Computed values

FrInTe2 [P63/mmc], on the lattice of FrLuTe2; hybrid DFT (HSE06); mean distance to the nearest neighbour: 3.254 Å; mean distance from the In site to its 6 nearest neighbours: 3.039 Å